With a learned potential, on a structure that the potential relaxed and DFT didn't, we obtain for Sr<sub>7</sub>ZnPd<sub>8</sub>F<sub>48</sub> (strontium zinc palladium fluoride) (P-1, no. 2) a V<sub>MLIP</sub> (MLIP-relaxed geometry, not DFT-relaxed) of 14.23 Å³/atom, a ΔE<sub>f</sub> with both energy and relaxation from an ML potential instead of DFT of -2.326 eV atom⁻¹ and a ΔE<sub>MLIP</sub> vs. competing phases (MLIP-relaxed, not DFT-relaxed) of 37 meV per atom. Calculations on ordered Cs<sub>2</sub>In<sub>1.5</sub>Al<sub>0.5</sub>SiP<sub>4</sub> (P2<sub>1</sub>2<sub>1</sub>2, no. 18) with HSE06 yield a theoretical energy band gap of 2.33 eV. With r²SCAN+rVV10, we obtain for VF<sub>5</sub> (vanadium fluoride) (I4, no. 79) a formation enthalpy of -2.92 eV atom⁻¹. As measured, VF5 (orthorhombic, Pnma) has a formation enthalpy of -1481 kJ/mol. With vdW-DF-cx, we obtain for SiSe (Cmc21) a D<sub>calc</sub> of 3.73 g cm⁻³ and a formation energy with respect to competing phases of 39 meV per atom.